DFT results

crystal	space group	functional	result
AgAsO₅V	C2/c	r2SCAN+U	number of 4p electrons per arsenic atom in filled states 1.2; barycentre of the filled part of the As 4p band referenced to the valence band edge E_v -6.15 eV; number of 2p electrons per oxygen atom in filled states 4.9; barycentre of the filled part of the O 2p band referenced to the valence band edge E_v -3.87 eV
Fe₂GaNi₆	C2/m	DFT (r2SCAN)	number of 3d electrons per iron atom in filled states 6.6; mean energy of the filled iron 3d states measured from the Fermi level -3.51 eV; number of 3d electrons per nickel atom in filled states 8.8; mean energy of the filled nickel 3d states measured from the Fermi level -2.33 eV; number of 4s electrons per gallium atom in filled states 1.3; mean energy of the filled gallium 4s states measured from the Fermi level -7.89 eV
AlAuLa	Pnma	DFT (r2SCAN)	number of 3p electrons per aluminum atom in filled states 2.3; mean energy of the filled aluminum 3p states measured from the Fermi level -2.29 eV
LaSc₂Y₆	P6̄2m	DFT (r2SCAN)	number of 5d electrons per lanthanum atom in filled states 2.6; mean energy of the filled lanthanum 5d states measured from the Fermi level -1.16 eV; number of 4f electrons per lanthanum atom in filled states 0.1; mean energy of the filled lanthanum 4f states measured from the Fermi level -0.67 eV; number of 4d electrons per yttrium atom in filled states 2.1; mean energy of the filled yttrium 4d states measured from the Fermi level -0.94 eV
Ca₈GaRh₂	Cm	DFT (r2SCAN)	number of 4d electrons per rhodium atom in filled states 9.1; mean energy of the filled rhodium 4d states measured from the Fermi level -1.85 eV; number of 4s electrons per gallium atom in filled states 1.7; mean energy of the filled gallium 4s states measured from the Fermi level -5.66 eV; number of 4p electrons per gallium atom in filled states 3.5; mean energy of the filled gallium 4p states measured from the Fermi level -1.10 eV
YMnS3	Pnma	DFT (r2SCAN)	number of 4d electrons per yttrium atom in filled states 1.7; number of 3d electrons per manganese atom in filled states 5.2; mean energy of the filled manganese 3d states measured from the Fermi level -3.44 eV; number of 3p electrons per sulfur atom in filled states 4.8; mean energy of the filled sulfur 3p states measured from the Fermi level -2.91 eV
Sr2Zn3In4Al	P-4m2	DFT (r2SCAN)	number of 3d electrons per zinc atom in filled states 10; mean energy of the filled zinc 3d states measured from the Fermi level -7.51 eV; number of 5s electrons per indium atom in filled states 1.4; mean energy of the filled indium 5s states measured from the Fermi level -5.70 eV; number of 5p electrons per indium atom in filled states 2.9; mean energy of the filled indium 5p states measured from the Fermi level -2.49 eV
BaCa2F7	C2/m	DFT (r2SCAN)	number of 5p electrons per barium atom in filled states 5.9; barycentre of the filled part of the Ba 5p band referenced to the valence band edge E_v -8.24 eV; number of 2p electrons per fluorine atom in filled states 5.7; barycentre of the filled part of the F 2p band referenced to the valence band edge E_v -1.32 eV